Computed values

| compound | space group | method | V/N [Å³/atom] |
|---|---|---|---|
| ZrSeS | No. 164 | r2SCAN | 25.4 |
| Ag3Ta4S8 | No. 186 | r2SCAN | 19.3 |